First-principles data

Rh2VTa5 [P-4m2] was studied in r2SCAN, where its width of hyperbolic range equals 0.00 eV and its mean interband ε2 from 800 to 2500 nm equals 59.
PuCdNa2Se4 [P2/m] was studied in r²SCAN+rVV10, where its sizes of spin moments (with spin-orbit coupling, Pu) equals 3.94 μB.
NiFeNb [Imma] was studied in r2SCAN, where its field gradient Vzz (Nb) equals -1.50 ×10²¹ V/m², its field gradient's asymmetry (Nb) equals 0.59, its quadrupole coupling size (Nb) equals 11.6 MHz, its highest NQR line (Nb) equals 1.87 MHz, its field gradient Vzz (Fe) equals -4.05 ×10²¹ V/m² and its field gradient's asymmetry (Fe) equals 0.25.
AuInCl4 [I-4] was studied in r2SCAN, where its r2SCAN gap without the coupling equals 1.98 eV.
Mn2Cd2O7 [P-1] was studied in r²SCAN+U, where its net moment equals 0.00 μB per atom.
FeNiAl2 [P4/mmm] was studied in r2SCAN, where its interband ε2 (0.5 eV) equals 66, its interband ε2 (0.75 eV) equals 77, its interband ε2 (1 eV) equals 35, its interband ε2 (1.25 eV) equals 36, its interband ε2 (1.5 eV) equals 31 and its interband ε2 (2 eV) equals 16.
Within r2SCAN, fluorite-type Ga2Pt [Fm-3m] is found to have a wavelength (dip in reflectance) of 420 nm and a reflectance (dip in reflectance) of 31 %.
La2O2ICl [P4mm] was studied in r²SCAN shifted to the HSE06 gap, where its refractive index at long wavelengths equals 2.03, its electronic permittivity equals 4.12, its refractive index at 589 nm equals 2.07, its birefringence at long wavelengths equals 0.046, its birefringence at 589 nm equals 0.048 and its Abbe number equals 33.
The 121Sb Mössbauer spectrum of half-Heusler CoNbSb was studied in r2SCAN, where its isomer shift against InSb (Sb) equals 3.15 mm/s and its quadrupole coupling (Sb) equals 0.00 mm/s.
Sr3Ni2P3 [Cmcm] was studied in r2SCAN, where its interband ε2 (3 eV) equals 7.1 and its interband ε2 (5 eV) equals 6.5.
Ga8Ag3Y3 [Immm] was studied in r2SCAN, where its resistivity times mean free path along worst axis equals 49.3 ×10⁻¹⁶ Ω m².
Within r2SCAN, GdDyO2(OH)2 [Pm] is found to have a volume of 11.3 Å³ per atom.